With rev-vdW-DF2, we obtain for SiH2CH3* on PF3-precovered Ni-terminated δ-Ni2Si(100) (cell axes ordered b < a < c, 2.9 PF3 per nm²) (cell cross-section 1.05 nm^2) (remark: the layer rearranges into a higher form than its reference, and a lower one may exist) a net Bader charge on the adsorbate of 0.22 e, a work function change on adsorption of -0.27 eV and a highest harmonic wavenumber of the adsorbate of 3030 cm-1.
Calculations on CH3O* on CO-precovered Ru(0001), 5.9 CO nm⁻² (cell cross-section 1.02 nm^2) with rev-vdW-DF2 yield a net Bader charge on the adsorbate of -0.40 e, a work function change on adsorption of -0.32 eV and a highest harmonic wavenumber of the adsorbate of 3059 cm-1.
Calculations on HI adsorbed on the silicon-terminated (112) face of tetragonal WSi2 already covered with 14.5 fluorine atoms per square nanometer (cell cross-section 1.24 nm^2) with rev-vdW-DF2 (remark: the surface itself rearranges; the layer rearranges into a lower form than its reference; the layer has a lower arrangement that the search missed; may include a further rebuilding of the surface) yield a net Bader charge on the adsorbate of 0.05 e, a work function change on adsorption of -0.03 eV and a highest harmonic wavenumber of the adsorbate of 2229 cm-1.
With rev-vdW-DF2, we obtain for the H adatom on Cl-precovered, Si-terminated NbSi2(10-12) (5.2 Cl/nm²) (cell cross-section 1.53 nm^2) a net Bader charge on the adsorbate of -0.61 e, a work function change on adsorption of 0.07 eV and a highest harmonic wavenumber of the adsorbate of 1985 cm-1.
With r2SCAN+rVV10, we obtain for MeOH adsorbed on α-quartz SiO2(0001) with 9.7 F per nm² (coverage 0.70 per nm², intact) a net Bader charge on the adsorbate of 0.04 e and a vacuum level shift on adsorption of -0.67 eV.
Calculations on AsH3 adsorbed on bare bixbyite In2O3(111) (coverage 0.56 per nm², intact) with r2SCAN+rVV10 (remark: at best metastable, as a reacted form is lower in r2SCAN+rVV10) yield a net Bader charge on the adsorbate of 0.08 e and a vacuum level shift on adsorption of -0.29 eV.
With rev-vdW-DF2, we obtain for Ti(CH3)2Cp2 adsorbed on Si-terminated C54-TiSi2(111) precovered with 3.9 N(CH3)2 per nm² (1.82 nm² cell) (remark: the search may have missed a lower arrangement of the layer) a net Bader charge on the adsorbate of -0.01 e, a work function change on adsorption of 0.19 eV and a highest harmonic wavenumber of the adsorbate of 3166 cm-1.
With rev-vdW-DF2, we obtain for Ir(hfac)(CO)2 adsorbed on Ir(211) precovered with 7.7 O per nm² (1.82 nm² cell, hfac: hexafluoroacetylacetonate) a net Bader charge on the adsorbate of 0.32 e, a work function change on adsorption of -0.34 eV and a highest harmonic wavenumber of the adsorbate of 3145 cm-1.
Calculations on SiH3SiHSiH3 adsorbed on Si-terminated Mo3Si(110) precovered with 3.7 N(CH3)2 per nm² (1.35 nm² cell) with rev-vdW-DF2 (remark: the layer rearranges into a higher form than its reference, and a lower one may exist; an adsorbate has partly split; the search may have missed a lower arrangement of the layer) yield a net Bader charge on the adsorbate of -0.52 e, a work function change on adsorption of 0.40 eV and a highest harmonic wavenumber of the adsorbate of 2155 cm-1.
Calculations on CH4 on C-type (bixbyite) Y2O3(111) after fluorination to 9.3 F per square nanometre (adsorbed without dissociation, 0.52/nm²) with r2SCAN+rVV10 (remark: one of several forms of this termination) yield a net Bader charge on the adsorbate of 0.01 e and a vacuum level shift on adsorption of -0.10 eV.
Calculations on acetylacetone (enol) adsorbed on bare α-Al2O3(1-102) (adsorbed without dissociation, 0.82/nm²) with r2SCAN+rVV10 (remark: at best metastable, as a reacted form is lower in r2SCAN+rVV10) yield a net Bader charge on the adsorbate of -0.06 e and a vacuum level shift on adsorption of -1.27 eV.
With rev-vdW-DF2, we obtain for HCHO* on C6H6-precovered Mo(110), 1.7 C6H6 nm⁻² (cell cross-section 1.75 nm^2) a net Bader charge on the adsorbate of -1.03 e, a work function change on adsorption of -0.01 eV and a highest harmonic wavenumber of the adsorbate of 2911 cm-1.
With rev-vdW-DF2, we obtain for Co(iPr-amd)2 adsorbed on Co/Si-terminated CoSi(100) precovered with 20.5 Co per nm² (1.56 nm² cell, iPr-amd: N,N'-diisopropylacetamidinate) a net Bader charge on the adsorbate of -0.63 e, a work function change on adsorption of -1.45 eV and a highest harmonic wavenumber of the adsorbate of 3099 cm-1.
With rev-vdW-DF2, we obtain for adsorbed NiCl on the Si-terminated (111) surface of NiSi2 at a preadsorbed Si coverage of 15.6 atoms nm⁻² (cell cross-section 1.15 nm^2) (remark: an adsorbed state may be short-lived) a net Bader charge on the adsorbate of -0.95 e, a work function change on adsorption of 0.06 eV and a highest harmonic wavenumber of the adsorbate of 281 cm-1.
Calculations on CF2 on Pt(111) with rev-vdW-DF2 yield a net Bader charge on the adsorbate of -0.15 e, a work function change on adsorption (one adsorbate per 1.29 nm²) of 0.04 eV and a highest harmonic wavenumber of the adsorbate of 1031 cm-1.
With r2SCAN+rVV10, we obtain for Ta(NtBu)(NEt2)3 adsorbed on bare hexagonal La2O3(0001) (coverage 0.62 per nm², intact) a net Bader charge on the adsorbate of -0.18 e and a vacuum level shift on adsorption of -0.38 eV.
With rev-vdW-DF2, we obtain for single Cl atom on NiSi(111) (Ni/Si termination) with 5.2 preadsorbed CH3 per nm² (cell cross-section 1.16 nm^2) a net Bader charge on the adsorbate of -0.61 e, a work function change on adsorption of 0.18 eV and a highest harmonic wavenumber of the adsorbate of 202 cm-1.
Calculations on HNMe2 adsorbed on GaN(0001), with three F for every four top Ga atoms (coverage 0.95 per nm², intact) with r2SCAN+rVV10 (remark: the slab has an unscreened polarization field; a bond of the surface opens) yield a net Bader charge on the adsorbate of 0.25 e and a vacuum level shift on adsorption of -0.65 eV.
Calculations on B2H6 on Si(100)-(2×1) with each dimer atom capped by a single F (adsorbed without dissociation, 0.85/nm²) with r2SCAN+rVV10 yield a net Bader charge on the adsorbate of 0.03 e and a vacuum level shift on adsorption of -0.22 eV.
With r2SCAN+rVV10, we obtain for WF6 on unpassivated GaP(110) (adsorbed without dissociation, 0.80/nm²) a net Bader charge on the adsorbate of -0.50 e and a vacuum level shift on adsorption of 0.38 eV.
Calculations on Si2Cl6 adsorbate on a hydroxylated monoclinic HfO2(001) surface with a bridging OH coverage of 7.6 per nm² (adsorbed without dissociation, 0.95/nm²) with r2SCAN+rVV10 (remark: partly dissociated, with a bond stretched by over 18%) yield a net Bader charge on the adsorbate of 0.07 e and a vacuum level shift on adsorption of 0.51 eV.
Calculations on SiH3(NMe2) adsorbed on bare monoclinic ZrO2(001) (adsorbed without dissociation, 0.93/nm²) with r2SCAN+rVV10 (remark: the surface is metastable, as it has a lower form; at best metastable, as a reacted form is lower in r2SCAN+rVV10) yield a net Bader charge on the adsorbate of 0.39 e and a vacuum level shift on adsorption of -0.37 eV.
With rev-vdW-DF2, we obtain for CH3N adsorbed on Sc/Si-terminated ScSi(010) (axes c < a < b) a net Bader charge on the adsorbate of -1.34 e, a work function change on adsorption (one adsorbate per 1.16 nm²) of -0.05 eV and a highest harmonic wavenumber of the adsorbate of 2941 cm-1.
Calculations on CH2NCHCH on Al-terminated Ni2Al3(10-11) with rev-vdW-DF2 yield a net Bader charge on the adsorbate of -2.26 e, a work function change on adsorption (one adsorbate per 1.21 nm²) of -0.01 eV and a highest harmonic wavenumber of the adsorbate of 2970 cm-1.